Relaxed structures from a DFT study of interstitial Mg at the threading edge (a-type) dislocation in AlN (P63mc)

They can include metastable forms and reference structures, such as a clean host or a free molecule. Learned potentials proposed many of the starting structures, and made any amorphous part.

The defect in the perfect supercell (Al336MgN336), relaxed in r2SCAN:
673
Lattice="17.088 -18.8346 0 20.1949 18.8346 0 0 0 9.9566" pbc="T T T"
Al 15.546 -14.381 0.109
Al 18.631 -14.381 0.11
N 17.088 -15.467 0.334
Mg 17.09 -17.596 0.698
N 1.551 -0.855 1.843
N 35.732 -0.855 1.843
N 21.778 -14.345 1.877
N 10.868 -11.656 1.886
N 23.308 -11.655 1.887
N 13.963 -11.634 1.874
N 17.088 -11.641 1.872
N 20.214 -11.633 1.874
N 9.318 -8.967 1.883
N 12.42 -8.958 1.883
N 15.532 -8.959 1.885
N 18.644 -8.959 1.886
N 21.756 -8.957 1.884
N 24.858 -8.966 1.884
N 7.767 -6.278 1.882
N 10.872 -6.274 1.883
N 13.98 -6.272 1.884
N 17.088 -6.272 1.884
N 20.197 -6.272 1.884
N 23.305 -6.273 1.884
N 26.409 -6.277 1.883
N 29.515 -6.279 1.881
N 6.216 -3.589 1.88
N 9.322 -3.586 1.882
N 12.428 -3.585 1.883
N 15.535 -3.584 1.884
N 18.642 -3.584 1.884
N 21.749 -3.584 1.884
N 24.855 -3.585 1.883
N 27.961 -3.588 1.882
N 31.067 -3.59 1.88
N 4.666 -0.898 1.882
N 7.771 -0.897 1.883
N 10.877 -0.896 1.883
N 13.983 -0.895 1.883
N 17.089 -0.894 1.883
N 20.195 -0.895 1.883
N 23.3 -0.895 1.883
N 26.406 -0.896 1.883
N 29.511 -0.898 1.883
N 32.616 -0.899 1.882
N 3.102 1.786 1.878
N 6.226 1.798 1.883
N 9.328 1.795 1.883
N 12.432 1.795 1.883
N 15.537 1.795 1.883
N 18.642 1.795 1.883
N 21.747 1.795 1.883
N 24.851 1.795 1.883
N 27.955 1.795 1.883
N 31.057 1.797 1.883
N 34.181 1.786 1.877
N 7.781 4.488 1.884
N 10.881 4.486 1.883
N 13.984 4.485 1.883
N 17.089 4.485 1.882
N 20.194 4.485 1.882
N 23.299 4.485 1.883
N 26.402 4.485 1.883
N 29.502 4.487 1.884
N 32.593 4.489 1.877
N 9.325 7.177 1.884
N 12.43 7.175 1.883
N 15.536 7.175 1.882
N 18.641 7.175 1.882
N 21.747 7.175 1.882
N 24.853 7.175 1.882
N 27.958 7.176 1.883
N 10.876 9.866 1.883
N 13.981 9.864 1.881
N 17.088 9.865 1.881
N 20.195 9.865 1.88
N 23.301 9.865 1.881
N 26.407 9.865 1.882
N 15.534 12.553 1.879
N 18.642 12.556 1.879
N 21.747 12.556 1.879
N 24.855 12.554 1.88
N 17.089 15.244 1.874
N 23.301 15.244 1.874
N 20.195 15.258 1.88
N 15.455 -14.292 2.032
N 18.722 -14.292 2.032
Al 17.088 -15.256 2.306
Al 13.931 -15.246 2.486
Al 20.245 -15.246 2.487
Al 12.426 -12.551 2.473
Al 21.751 -12.55 2.473
Al 15.52 -12.495 2.486
Al 18.657 -12.495 2.486
Al 10.873 -9.862 2.473
Al 13.974 -9.85 2.473
Al 17.088 -9.852 2.475
Al 23.304 -9.861 2.474
Al 26.409 -9.864 2.473
Al 20.203 -9.85 2.474
Al 9.322 -7.174 2.472
Al 12.426 -7.168 2.473
Al 15.535 -7.168 2.474
Al 18.643 -7.168 2.475
Al 21.751 -7.168 2.474
Al 24.855 -7.173 2.473
Al 27.96 -7.176 2.472
Al 4.665 -4.489 2.468
Al 7.771 -4.486 2.471
Al 10.876 -4.482 2.473
Al 13.982 -4.481 2.473
Al 17.089 -4.48 2.474
Al 20.195 -4.48 2.474
Al 23.301 -4.481 2.473
Al 26.406 -4.484 2.472
Al 29.511 -4.487 2.471
Al 3.114 -1.799 2.453
Al 6.222 -1.797 2.473
Al 9.326 -1.794 2.473
Al 12.431 -1.792 2.473
Al 15.536 -1.792 2.473
Al 18.642 -1.791 2.473
Al 21.747 -1.792 2.473
Al 24.852 -1.793 2.473
Al 27.957 -1.795 2.472
Al 31.061 -1.798 2.473
Al 34.169 -1.799 2.453
Al 4.682 0.9 2.467
Al 7.778 0.897 2.473
Al 10.88 0.898 2.473
Al 13.984 0.898 2.473
Al 17.089 0.898 2.473
Al 20.194 0.898 2.473
Al 23.299 0.898 2.473
Al 26.403 0.897 2.473
Al 29.505 0.897 2.473
Al 32.601 0.899 2.466
Al 6.232 3.594 2.476
Al 9.33 3.589 2.474
Al 12.432 3.588 2.473
Al 15.536 3.588 2.472
Al 18.642 3.588 2.472
Al 21.747 3.588 2.472
Al 24.851 3.588 2.473
Al 27.953 3.589 2.473
Al 31.051 3.593 2.476
Al 7.771 6.282 2.474
Al 10.876 6.279 2.473
Al 13.982 6.278 2.472
Al 17.088 6.278 2.471
Al 20.194 6.278 2.471
Al 23.3 6.278 2.472
Al 26.406 6.279 2.472
Al 29.512 6.28 2.473
Al 12.427 8.968 2.472
Al 15.534 8.967 2.471
Al 18.641 8.967 2.47
Al 21.748 8.967 2.47
Al 24.855 8.968 2.471
Al 27.962 8.969 2.472
Al 13.978 11.656 2.47
Al 17.087 11.657 2.469
Al 20.195 11.656 2.469
Al 23.302 11.657 2.469
Al 26.411 11.657 2.47
Al 15.529 14.345 2.467
Al 18.641 14.348 2.467
Al 21.748 14.348 2.467
Al 20.195 17.058 2.454
N 17.088 -17.144 2.579
Al 1.681 0.852 2.671
Al 35.603 0.852 2.67
N 13.917 -15.273 4.36
N 20.259 -15.272 4.361
N 12.427 -12.552 4.378
N 21.75 -12.551 4.378
N 15.525 -12.473 4.357
N 18.651 -12.473 4.357
N 10.872 -9.862 4.374
N 23.305 -9.861 4.374
N 26.41 -9.864 4.373
N 13.972 -9.844 4.374
N 17.088 -9.84 4.375
N 20.205 -9.844 4.375
N 9.322 -7.174 4.372
N 12.425 -7.165 4.373
N 15.534 -7.163 4.374
N 18.644 -7.163 4.374
N 21.752 -7.165 4.373
N 24.855 -7.173 4.373
N 27.96 -7.176 4.372
N 4.67 -4.497 4.366
N 7.772 -4.487 4.371
N 10.876 -4.481 4.372
N 13.982 -4.479 4.373
N 17.089 -4.478 4.373
N 20.196 -4.478 4.373
N 23.302 -4.48 4.373
N 26.406 -4.484 4.372
N 29.51 -4.488 4.37
N 3.123 -1.822 4.354
N 6.224 -1.801 4.371
N 9.327 -1.794 4.372
N 12.431 -1.792 4.372
N 15.536 -1.791 4.373
N 18.642 -1.79 4.373
N 21.747 -1.791 4.373
N 24.852 -1.793 4.372
N 27.956 -1.796 4.371
N 31.058 -1.802 4.371
N 34.159 -1.823 4.354
N 4.701 0.889 4.367
N 7.786 0.894 4.372
N 10.883 0.897 4.372
N 13.985 0.898 4.372
N 17.089 0.899 4.372
N 20.194 0.899 4.372
N 23.298 0.898 4.372
N 26.4 0.896 4.372
N 29.497 0.894 4.371
N 32.582 0.888 4.367
N 6.234 3.589 4.377
N 9.331 3.588 4.373
N 12.433 3.588 4.373
N 15.537 3.588 4.372
N 18.642 3.588 4.372
N 21.746 3.588 4.372
N 24.85 3.588 4.372
N 27.952 3.587 4.373
N 31.049 3.588 4.377
N 7.772 6.281 4.374
N 10.877 6.279 4.373
N 13.982 6.278 4.372
N 17.088 6.278 4.371
N 20.194 6.278 4.371
N 23.3 6.278 4.371
N 26.406 6.279 4.372
N 29.511 6.28 4.373
N 12.427 8.967 4.371
N 15.534 8.967 4.37
N 18.641 8.967 4.37
N 21.748 8.967 4.37
N 24.855 8.968 4.371
N 27.962 8.969 4.372
N 13.977 11.654 4.37
N 17.086 11.655 4.369
N 20.195 11.655 4.368
N 23.303 11.656 4.369
N 26.412 11.655 4.37
N 15.524 14.337 4.365
N 18.639 14.343 4.366
N 21.751 14.343 4.366
N 20.195 17.04 4.359
N 1.688 0.823 4.506
N 35.595 0.822 4.506
N 17.088 -15.196 4.569
Al 17.088 -17.11 4.703
Al 15.451 -14.285 4.828
Al 18.725 -14.285 4.829
Al 21.772 -14.344 4.98
Al 10.871 -11.656 4.963
Al 23.305 -11.655 4.963
Al 13.972 -11.633 4.978
Al 17.088 -11.633 4.973
Al 20.205 -11.632 4.979
Al 9.32 -8.968 4.962
Al 12.423 -8.958 4.965
Al 15.532 -8.957 4.963
Al 18.645 -8.957 4.964
Al 21.754 -8.957 4.965
Al 24.857 -8.966 4.963
Al 7.77 -6.281 4.96
Al 10.874 -6.274 4.962
Al 13.981 -6.272 4.963
Al 17.089 -6.272 4.963
Al 20.197 -6.272 4.963
Al 23.303 -6.273 4.963
Al 26.407 -6.278 4.962
Al 29.512 -6.282 4.96
Al 6.221 -3.593 4.959
Al 9.325 -3.587 4.961
Al 12.43 -3.585 4.962
Al 15.536 -3.584 4.963
Al 18.642 -3.584 4.963
Al 21.748 -3.584 4.962
Al 24.854 -3.586 4.962
Al 27.958 -3.589 4.961
Al 31.062 -3.594 4.959
Al 1.579 -0.961 4.995
Al 35.703 -0.961 4.995
Al 4.672 -0.902 4.954
Al 7.776 -0.898 4.961
Al 10.879 -0.896 4.962
Al 13.984 -0.895 4.962
Al 17.089 -0.895 4.962
Al 20.194 -0.895 4.962
Al 23.299 -0.895 4.962
Al 26.404 -0.897 4.962
Al 29.506 -0.899 4.96
Al 32.611 -0.903 4.953
Al 3.183 1.803 5.007
Al 6.241 1.795 4.964
Al 9.333 1.795 4.963
Al 12.433 1.795 4.962
Al 15.537 1.795 4.962
Al 18.642 1.795 4.962
Al 21.746 1.795 4.962
Al 24.85 1.794 4.962
Al 27.95 1.795 4.963
Al 31.042 1.795 4.963
Al 34.1 1.802 5.006
Al 7.78 4.489 4.966
Al 10.881 4.486 4.963
Al 13.984 4.485 4.962
Al 17.089 4.484 4.961
Al 20.194 4.484 4.961
Al 23.299 4.484 4.962
Al 26.402 4.485 4.963
Al 29.503 4.488 4.965
Al 32.599 4.49 4.979
Al 9.323 7.177 4.963
Al 12.429 7.174 4.962
Al 15.535 7.174 4.961
Al 18.641 7.173 4.96
Al 21.748 7.173 4.96
Al 24.854 7.174 4.961
Al 27.96 7.175 4.962
Al 10.874 9.865 4.962
Al 13.979 9.861 4.96
Al 17.087 9.861 4.959
Al 20.195 9.861 4.959
Al 23.302 9.861 4.96
Al 26.41 9.862 4.961
Al 15.529 12.546 4.958
Al 18.64 12.547 4.958
Al 21.749 12.547 4.958
Al 24.861 12.546 4.958
Al 17.075 15.225 4.953
Al 20.195 15.233 4.95
Al 23.315 15.225 4.953
N 17.088 -17.204 6.696
Al 17.087 -15.154 6.745
N 15.42 -14.261 6.697
N 18.754 -14.262 6.699
N 21.763 -14.35 6.878
N 10.869 -11.656 6.862
N 17.088 -11.656 6.875
N 23.308 -11.656 6.863
N 13.971 -11.637 6.878
N 20.205 -11.637 6.878
N 9.319 -8.968 6.862
N 12.423 -8.96 6.865
N 15.534 -8.961 6.864
N 18.642 -8.961 6.864
N 21.754 -8.959 6.865
N 24.857 -8.967 6.863
N 7.769 -6.28 6.861
N 10.873 -6.274 6.862
N 13.981 -6.273 6.863
N 17.088 -6.272 6.863
N 20.196 -6.273 6.863
N 23.304 -6.274 6.863
N 26.408 -6.278 6.861
N 29.514 -6.281 6.86
N 6.219 -3.592 6.86
N 9.323 -3.587 6.861
N 12.429 -3.585 6.862
N 15.535 -3.584 6.862
N 18.642 -3.584 6.862
N 21.748 -3.585 6.862
N 24.854 -3.586 6.862
N 27.959 -3.588 6.861
N 31.064 -3.593 6.859
N 1.575 -0.985 6.876
N 35.708 -0.985 6.876
N 4.669 -0.901 6.857
N 7.774 -0.897 6.861
N 10.878 -0.896 6.862
N 13.983 -0.895 6.862
N 17.089 -0.895 6.862
N 20.195 -0.895 6.862
N 23.3 -0.895 6.862
N 26.405 -0.896 6.861
N 29.508 -0.899 6.86
N 32.614 -0.901 6.857
N 3.143 1.803 6.885
N 6.229 1.792 6.865
N 9.329 1.794 6.863
N 12.432 1.795 6.862
N 15.537 1.795 6.862
N 18.642 1.795 6.861
N 21.747 1.795 6.861
N 24.851 1.794 6.862
N 27.954 1.794 6.862
N 31.054 1.791 6.865
N 34.14 1.802 6.884
N 7.776 4.486 6.865
N 10.879 4.485 6.862
N 13.984 4.485 6.861
N 17.089 4.485 6.861
N 20.194 4.484 6.861
N 23.299 4.485 6.861
N 26.403 4.485 6.862
N 29.507 4.485 6.864
N 32.608 4.484 6.877
N 9.324 7.176 6.863
N 12.429 7.174 6.861
N 15.535 7.173 6.86
N 18.641 7.173 6.86
N 21.747 7.173 6.86
N 24.854 7.174 6.861
N 27.959 7.175 6.862
N 10.875 9.865 6.861
N 13.98 9.861 6.86
N 17.087 9.861 6.859
N 20.195 9.861 6.859
N 23.302 9.861 6.859
N 26.409 9.862 6.86
N 15.529 12.545 6.858
N 18.639 12.545 6.857
N 21.75 12.545 6.857
N 24.86 12.545 6.858
N 17.074 15.22 6.854
N 20.195 15.22 6.851
N 23.315 15.22 6.854
Al 1.593 0.833 7.315
Al 35.69 0.832 7.313
Al 15.527 -12.565 7.446
Al 18.649 -12.566 7.446
Al 4.673 -4.501 7.448
Al 7.774 -4.487 7.45
Al 29.509 -4.488 7.449
Al 3.142 -1.831 7.449
Al 6.225 -1.797 7.447
Al 31.058 -1.798 7.446
Al 34.141 -1.832 7.448
Al 17.088 6.277 7.45
Al 20.194 6.277 7.45
Al 15.533 8.965 7.449
Al 18.641 8.965 7.449
Al 21.749 8.965 7.449
Al 24.856 8.966 7.45
Al 13.975 11.652 7.449
Al 17.084 11.652 7.448
Al 20.195 11.652 7.447
Al 23.305 11.652 7.448
Al 26.414 11.653 7.45
Al 15.521 14.334 7.447
Al 18.636 14.335 7.443
Al 21.754 14.335 7.443
Al 14.009 -15.221 7.452
Al 20.167 -15.221 7.452
Al 12.425 -12.552 7.453
Al 21.751 -12.552 7.454
Al 10.875 -9.864 7.452
Al 13.98 -9.854 7.457
Al 17.088 -9.863 7.453
Al 20.197 -9.853 7.457
Al 23.302 -9.863 7.453
Al 26.408 -9.865 7.452
Al 9.323 -7.175 7.451
Al 12.428 -7.17 7.453
Al 15.536 -7.171 7.452
Al 18.641 -7.17 7.453
Al 21.749 -7.169 7.453
Al 24.854 -7.174 7.452
Al 27.959 -7.177 7.45
Al 10.877 -4.483 7.451
Al 13.983 -4.482 7.452
Al 17.089 -4.481 7.452
Al 20.195 -4.481 7.452
Al 23.301 -4.482 7.452
Al 26.405 -4.485 7.451
Al 9.327 -1.794 7.451
Al 12.431 -1.793 7.451
Al 15.536 -1.792 7.452
Al 18.642 -1.792 7.452
Al 21.747 -1.792 7.451
Al 24.852 -1.793 7.451
Al 27.955 -1.795 7.45
Al 4.681 0.897 7.463
Al 7.779 0.897 7.453
Al 10.88 0.897 7.452
Al 13.984 0.898 7.451
Al 17.089 0.898 7.451
Al 20.194 0.898 7.451
Al 23.299 0.897 7.451
Al 26.403 0.897 7.451
Al 29.504 0.896 7.452
Al 32.602 0.896 7.463
Al 6.221 3.589 7.455
Al 9.327 3.589 7.453
Al 12.431 3.588 7.451
Al 15.536 3.588 7.451
Al 18.641 3.587 7.451
Al 21.747 3.588 7.451
Al 24.852 3.588 7.451
Al 27.956 3.588 7.452
Al 31.062 3.588 7.455
Al 7.769 6.28 7.453
Al 10.875 6.278 7.452
Al 13.981 6.277 7.451
Al 23.301 6.277 7.45
Al 26.407 6.278 7.451
Al 29.514 6.279 7.452
Al 12.426 8.966 7.451
Al 27.964 8.967 7.451
Al 20.195 17.001 7.452
Al 17.084 -16.379 8.701
N 4.666 -4.49 9.348
N 7.771 -4.486 9.349
N 29.512 -4.486 9.349
N 3.128 -1.803 9.345
N 6.221 -1.795 9.348
N 31.062 -1.796 9.348
N 34.155 -1.803 9.345
N 1.499 0.937 9.257
N 35.785 0.938 9.256
N 17.088 6.278 9.35
N 20.194 6.278 9.349
N 23.301 6.278 9.35
N 15.534 8.968 9.349
N 18.641 8.968 9.348
N 21.748 8.968 9.349
N 24.855 8.968 9.349
N 13.978 11.656 9.349
N 17.087 11.658 9.348
N 20.195 11.658 9.347
N 23.303 11.658 9.348
N 26.412 11.657 9.349
N 15.528 14.344 9.347
N 18.64 14.349 9.345
N 21.749 14.349 9.345
N 20.195 17.037 9.349
N 14.002 -15.237 9.368
N 20.174 -15.237 9.368
N 12.426 -12.556 9.352
N 15.546 -12.607 9.364
N 18.631 -12.608 9.364
N 21.751 -12.555 9.353
N 10.875 -9.865 9.352
N 13.986 -9.867 9.354
N 17.088 -9.871 9.352
N 20.191 -9.867 9.354
N 23.302 -9.864 9.352
N 26.408 -9.865 9.351
N 9.323 -7.175 9.351
N 12.429 -7.173 9.352
N 15.536 -7.173 9.352
N 18.641 -7.173 9.353
N 21.748 -7.173 9.352
N 24.854 -7.174 9.351
N 27.96 -7.176 9.35
N 10.877 -4.483 9.351
N 13.983 -4.482 9.351
N 17.089 -4.481 9.352
N 20.195 -4.482 9.352
N 23.301 -4.483 9.351
N 26.406 -4.485 9.35
N 9.325 -1.794 9.35
N 12.431 -1.792 9.351
N 15.536 -1.792 9.351
N 18.642 -1.791 9.351
N 21.747 -1.792 9.351
N 24.853 -1.793 9.351
N 27.957 -1.795 9.35
N 4.655 0.897 9.361
N 7.77 0.896 9.352
N 10.878 0.897 9.351
N 13.983 0.898 9.351
N 17.089 0.898 9.351
N 20.194 0.898 9.351
N 23.3 0.898 9.351
N 26.405 0.897 9.351
N 29.513 0.895 9.352
N 32.628 0.896 9.36
N 6.217 3.586 9.353
N 9.325 3.588 9.352
N 12.43 3.588 9.351
N 15.536 3.588 9.35
N 18.642 3.588 9.35
N 21.747 3.588 9.35
N 24.852 3.588 9.351
N 27.958 3.587 9.351
N 31.066 3.585 9.352
N 7.768 6.279 9.353
N 10.875 6.278 9.351
N 13.982 6.278 9.35
N 26.407 6.278 9.351
N 29.515 6.279 9.352
N 12.427 8.968 9.35
N 27.963 8.968 9.351
Al 21.749 -14.348 9.937
Al 10.875 -11.659 9.943
Al 13.987 -11.669 9.935
Al 17.088 -11.674 9.933
Al 20.189 -11.669 9.935
Al 23.301 -11.658 9.943
Al 9.323 -8.969 9.94
Al 12.431 -8.969 9.941
Al 15.537 -8.969 9.943
Al 18.64 -8.969 9.943
Al 21.746 -8.969 9.942
Al 24.854 -8.968 9.941
Al 7.77 -6.28 9.939
Al 10.877 -6.278 9.94
Al 13.983 -6.277 9.941
Al 17.089 -6.276 9.941
Al 20.194 -6.277 9.941
Al 23.301 -6.277 9.941
Al 26.407 -6.278 9.94
Al 29.512 -6.281 9.939
Al 6.22 -3.59 9.937
Al 9.325 -3.588 9.94
Al 12.43 -3.586 9.94
Al 15.536 -3.586 9.941
Al 18.642 -3.586 9.941
Al 21.747 -3.586 9.941
Al 24.853 -3.587 9.94
Al 27.958 -3.589 9.939
Al 31.063 -3.59 9.937
Al 1.58 -0.899 9.866
Al 4.676 -0.895 9.941
Al 7.775 -0.897 9.94
Al 10.879 -0.896 9.94
Al 13.983 -0.896 9.94
Al 17.089 -0.896 9.94
Al 20.194 -0.896 9.94
Al 23.3 -0.896 9.94
Al 26.405 -0.897 9.94
Al 29.508 -0.897 9.939
Al 32.607 -0.896 9.941
Al 35.704 -0.899 9.866
Al 3.078 1.798 9.916
Al 6.217 1.798 9.942
Al 9.325 1.795 9.941
Al 12.431 1.795 9.94
Al 15.536 1.795 9.94
Al 18.641 1.794 9.94
Al 21.747 1.794 9.94
Al 24.852 1.794 9.94
Al 27.958 1.795 9.94
Al 31.066 1.797 9.941
Al 34.205 1.797 9.915
Al 7.77 4.486 9.941
Al 10.877 4.485 9.941
Al 13.983 4.485 9.94
Al 17.089 4.484 9.939
Al 20.194 4.484 9.939
Al 23.3 4.484 9.94
Al 26.406 4.485 9.94
Al 29.513 4.485 9.941
Al 32.622 4.486 9.936
Al 9.321 7.176 9.941
Al 12.428 7.174 9.94
Al 15.535 7.174 9.939
Al 18.641 7.174 9.939
Al 21.748 7.174 9.939
Al 24.855 7.174 9.939
Al 27.962 7.175 9.94
Al 10.873 9.865 9.94
Al 13.979 9.863 9.939
Al 17.087 9.863 9.938
Al 20.195 9.863 9.937
Al 23.302 9.863 9.938
Al 26.41 9.863 9.939
Al 15.531 12.55 9.937
Al 18.64 12.552 9.935
Al 21.749 12.552 9.935
Al 24.859 12.55 9.937
Al 17.082 15.235 9.935
Al 20.195 15.24 9.939
Al 23.308 15.235 9.935
